First-principles data

We ran r2SCAN meta-GGA on Mn on Si's site in β-Si3N4 (P63/m) and found that its Bader charge on Mn for defect charge state q = +1 is 1.73 e, its Bader charge on Mn for defect charge state q = 0 is 1.69 e, its Bader charge on Mn for defect charge state q = -1 is 1.58 e and its Bader charge on Mn for defect charge state q = -2 is 1.36 e.

We ran r2SCAN meta-GGA on Mn replacing Si (Mn_Si) in GeSi3 (P-4m2) (ordered alloy, Wyckoff position 2g with 2 Si and 2 Ge neighbors at an average distance of 2.38 Å) (remark: may be far off, from a poor partition) and found that its Bader charge on Mn for defect charge state q = +1 is 0.49 e, its Bader charge on Mn for defect charge state q = 0 is 0.54 e and its Bader charge on Mn for defect charge state q = -1 is 0.58 e.